Simulation summary

[r²SCAN+SOC] trigonal In4Al2PSb5 (P3m1): cell volume per atom = 31.6 Å³ per atom
[Stillinger-Weber (force field)] Hg7Se5Te2 (R3m): lowest zone-center optical phonon frequency (negative if imaginary) = 17.51 cm-1
[DFT-HSE06] tetragonal HfTiMnPt (P4mm): lowest zone-center optical phonon frequency (negative if imaginary) = 119.8 cm-1
[r²SCAN+D3(BJ)] RbK2LaBr6 (R3) (remark: doubtful): directional harmonic mean hole mass ⟨1/mh*⟩⁻¹ = 8.181 m_e
[DFT-r2SCAN] rhombohedral La2Ge2Te (R-3m): density of states within about 0.2 eV of the Fermi energy = 0.380 states/eV per atom
[PBEsol+DMFT] 1T-VS2, +2.4% [11-20] uniaxial strain: largest long-lived d-shell local moment in the paramagnetic state = 0.497 μ_B, largest instantaneous d-shell magnetic moment = 1.843 μ_B, mass enhancement m*/m = 1.472
[DFT-HSE06] hexagonal CuYSn (P63mc): calculated energy band gap = 0.00 eV
[PET-OMat-S+D3(BJ) (machine-learned potential)] monoclinic CdIn2GeSb3As (Cm): bulk modulus K = 45 GPa
[PET-OMat-S (machine-learned potential)] KLiSn2Br6 (R3): cell volume per atom = 34.8 Å³ per atom
[DFT-r2SCAN] tetragonal TaZrCrRu (P4mm), with the lattice vectors of TaNbCrRu: mean NN distance = 2.672 Å, mean Zr-site bond distance (CN = 14) = 2.902 Å
[HSE12] tetragonal Ta3HfW2 (P4/mmm): cell volume per atom = 17.9 Å³ per atom
[HISS] tetragonal ZrRuCoSi2 (I-4m2): cell volume per atom = 14.1 Å³ per atom